Within DFT-r2SCAN, the (110) facet of Lu2MgS4 (Pnma) is found to have a specific surface energy of 0.82 J/m2.
Within r2SCAN+rVV10, the (100) surface of Hg8In (I4/mmm) is found to have a specific surface energy of 0.50 J/m2.
The (110) surface of Cu2InAlS4 (I-4) was studied in DFT-r2SCAN, where its specific surface energy equals 0.58 J/m2.
The (010) surface of CaAsP2 (P-1) was studied in DFT-r2SCAN, where its specific surface energy equals 0.44 J/m2.
Within DFT-r2SCAN, the (114) facet of scheelite-type zirconium germanate is found to have a specific surface energy of 1.32 J/m2.
Within DFT-r2SCAN, the (100) surface of Zr2CO (C2/c) is found to have a specific surface energy of 1.71 J/m2.
The (311) facet of orthorhombic calcium bismuth tantalate was studied in DFT-r2SCAN, where its specific surface energy equals 1.03 J/m2.
Within DFT-PBEsol, the (041) surface of Ca3Au2Bi2 (Cmmm) is found to have a specific surface energy of 0.73 J/m2.
The (20-5) facet of Sb3AsTe6 (P2_1/m) was studied in r2SCAN+D4 (remark: may be polar), where its specific surface energy equals 0.18 J/m2.
Within r2SCAN+rVV10, the (001) facet of HgGa4Sb4Te (Cm) is found to have a specific surface energy of 0.56 J/m2.
The (311) facet of BaSrHfNbO6 (F-43m) was studied in DFT-r2SCAN, where its specific surface energy equals 1.48 J/m2.
The (112) facet of stannite Cu2BeSnS4 was studied in r2SCAN+rVV10 (remark: may be polar), where its specific surface energy equals 0.66 J/m2.
The (10-11) facet of Zr5Al3C (P6_3/mcm) was studied in DFT-r2SCAN, where its specific surface energy equals 1.96 J/m2.
Within DFT-r2SCAN, the (211) facet of ZnInAlS4 (I-4) is found to have a specific surface energy of 0.66 J/m2.
Within DFT-r2SCAN, the (101) facet of Si2BP (P-4m2) is found to have a specific surface energy of 1.61 J/m2.
The (010) facet of Ag3Pb2Cl7 (Cm) was studied in r2SCAN+rVV10, where its specific surface energy equals 0.42 J/m2.